1. zincblende gallium monoarsenide, Si_As-Te_As complex, Cs geometry, charge q = 0: HSE06 at r²SCAN's lattice average distance between the defect Si and its 4 neighbouring Ga atoms in a supercell of 64 lattice sites sampled at a single k-point 2.369 Å